Within HSE12s, V2CTe in P63/mmc is found to have a K_0 of 161 GPa. MgGa2GeN4 in Pmm2 was studied in PBEsol, where its K_0 equals 165 GPa.